## ordered Ti2Mo0.5W0.5Al3 (C2/m, No. 12)
r2SCAN results
shortest distance from W to its first shell of neighbours: 2.691 Å
longest distance from W to its first shell of neighbours: 2.919 Å

## WOF3 (Cmcm, No. 63), +2.4% biaxial (100) strain at constant perpendicular cell length
r²SCAN+rVV10 results
remark: doubtful: two programs disagree under rVV10
shortest distance from W to its first shell of neighbours: 1.850 Å

## ordered Mo0.75W0.25O3 (P1, No. 1), -3% (001) biaxial strain
r2SCAN results
remark: doubtful: two programs disagree under PBEsol
shortest distance from W to its first shell of neighbours: 1.728 Å
longest distance from W to its first shell of neighbours: 2.358 Å

## monoclinic ZnWO4
r2SCAN results
shortest distance from W to its first shell of neighbours: 1.790 Å
longest distance from W to its first shell of neighbours: 2.141 Å

## Ta2WO8 (Cm), +2.25% biaxial strain in the (001) plane, other dimensions held
PBEsol results
remark: doubtful
shortest distance from W to its first shell of neighbours: 1.779 Å
longest distance from W to its first shell of neighbours: 2.097 Å